Calculated properties

- amorphous oxide of In and Zn in the atomic ratio 1:1, In atom (bonded to 6 O; 3.91 Å from the defect) at an O vacancy with one H 2.3 Å away (charge -1; as H on metal; the missing O was bonded to 1 In and 3 Zn; the metals nearest to the vacant site are In at 1.9 Å, Zn at 2.0 Å, Zn at 2.2 Å, Zn at 2.2 Å and In at 3.0 Å): HSE06 on r²SCAN geometries (remark: such values missed their lab check, which had only other elements; a learned potential made the glass; it may ionize in a larger cell; metals trap two of the electrons, and in HSE06 such forms are almost never as stable as charge +1) ¹¹⁵In quadrupole coupling C_Q (eQV_zz/h) 175 MHz
- an N vacancy with added 2 H near the interface of Si3N4 on Si(001), 0.3 Å into the amorphous Si3N4 from interface 1: hybrid DFT (HSE06) (remark: one site in one model; the passivant doesn't stay bonded at the defect; this method missed its lab check) A_iso(29Si) of the atom with the highest spin population, q = 0 -319.6 MHz
- amorphous oxide with a metal composition of In:Ga:Zn = 10:1:1, In atom (bonded to 5 O; 3.83 Å from the defect) at an O vacancy with one H 2.5 Å away (charge -1; as H on metal; the missing O was bonded to 2 In and 1 Ga; the metals nearest to the vacant site are In at 1.4 Å, Ga at 1.6 Å, In at 2.2 Å, In at 3.2 Å and In at 3.5 Å): LAK on r²SCAN geometries (remark: such values missed their lab check, which had only other elements; a learned potential made the glass; metals trap two of the electrons, and in HSE06 such forms are almost never as stable as charge +1) ¹¹⁵In quadrupole coupling C_Q (eQV_zz/h) 183 MHz
- zinc-blende InP [F-43m], Si on In's site next to a vacancy of In, charge -1, C1 symmetry: PBEsol at r²SCAN's lattice average Si–P bond length (4 bonds of the defect Si, 64-site supercell, single k-point) 2.320 Å